Crystal	Case	Theory	Remark	lg(D0 / cm² s⁻¹), charge state +1, Arrhenius fit over 100–400 °C
H interstitial in amorphous In-Ga-O (In:Ga = 1:5)	180-atom sample no. 1	HSE06 + transition-state theory with r2SCAN prefactors	a learned potential made the glass; the activation energy is too high, to judge by measurements	-1.5